HexSH adsorbed on β-Si3N4(0001) with 6.0 NH2 and 6.0 NH per nm², intact molecule, surface coverage 0.67 nm^-2; r²SCAN+rVV10; energy cost of deforming the surface to its adsorbed geometry 0.01 eV; distortion energy of the adsorbate, E_dist,ads 0.03 eV; interaction energy (E_int) of the distorted fragments, adsorbate and surface -0.68 eV; nonlocal correlation contribution to the adsorption energy (dispersion) -0.40 eV
AlHMe2 adsorbed on bare anatase TiO2(101), intact molecule, surface coverage 0.86 nm^-2; r²SCAN+rVV10; energy cost of deforming the surface to its adsorbed geometry 0.51 eV; distortion energy of the adsorbate, E_dist,ads 0.56 eV; interaction energy (E_int) of the distorted fragments, adsorbate and surface -3.06 eV; nonlocal correlation contribution to the adsorption energy (dispersion) -0.27 eV